Computed values

* orthorhombic chromium monoboride, (100) slab, 5.8 Å film: HISS (remark: doubtful: it includes the strain energy of another functional's geometry) surface energy γ 4.54 J m⁻²
* orthorhombic HfSnO4 [Pmmm], Bi replacing Hf (Bi(Hf)) (site 2 of 2), 1 in 4: TM (remark: doubtful: it includes the strain energy of another functional's geometry) substitution energy 8.26 eV
* tetragonal Ta2Se [P4/nmm], 2D sheet, 1 layer: SevenNet-l3i5 (machine-learned potential) (remark: doubtful: it includes the strain energy of another functional's geometry) formation enthalpy -0.45 eV/atom
* rhombohedral Sc2Pd2Sn [R-3m]: HSE06 calculated band-gap energy 0.00 eV
* HfZr2Pt2NiAl3 [Amm2]: r2SCAN density of electronic states g(E) within roughly 0.4 eV on either side of the Fermi level 0.369 states/eV per atom
* orthorhombic NiPS [Pca2_1], (100) slab, 10.9 Å film: PBEsol WF 5.15 eV
* FeNi2 [I41/amd]: PBEsol transverse sound velocity vt of the polycrystalline aggregate 3.421 km s⁻¹, ΘD (elastic) 516.5 K
* triclinic MgHgSe2 [P1], Au replacing Hg (Au(Hg)) (site 2 of 2), 25% Au: optB88-vdW total magnetic moment per cell 1 Bohr magnetons, largest local magnetic moment (spin contribution) 0.252 Bohr magnetons
* monoclinic OsSbTe [P2_1/c], (110) slab, 8.9 Å film: HSE03 WF 4.73 eV
* rhombohedral Ni3AuSn6 [R-3m]: v2-sregTM density of electronic states g(E) within roughly 0.2 eV on either side of the Fermi level 0.367 states/eV per atom
* rhombohedral RaWF6 [R-3m], (11-20) slab, 7.6 Å film: N12 WF 3.92 eV
* IrPt2 [P-3m1], (10-10) surface, 16.7 Å film: HSE06 (remark: doubtful: it includes the strain energy of another functional's geometry) surface energy γ 2.05 J m⁻²